{"formula": "CaCu3Al4O12", "sg": "Im-3", "xc": "r²SCAN", "maximum local moment m_max [μ_B]": 0.08, "μ0M [T]": 0.06, "magnitude of the spin polarisation of the Fermi-level density of states [%]": 83, "energy of the lowest non-ferromagnetic order relative to the ferromagnetic state [meV per magnetic atom]": 5.1}
{"formula": "YbAgBi", "sg": "P6_3mc", "xc": "HSE06", "theoretical energy gap [eV]": 0.0}